{"formula": "rock-salt CdO", "case": "+0.8% biaxial strain in the (001) plane", "xc": "LDA", "average DOS within approximately ±0.2 eV of the Fermi level [states/eV per atom]": 0.230, "mean Fermi velocity ⟨v_F⟩ [10⁵ m/s]": 2.258, "E(ε) − E(0) [meV per atom]": 1.280, "average in-plane normal stress (+ tensile, − compressive) [GPa]": 2.029}
{"formula": "Al2B2NP3", "sg": "P3m1", "case": "+1% uniaxial strain along [11-20]", "xc": "r2SCAN+D3(BJ)", "calculated bandgap [eV]": 0.00}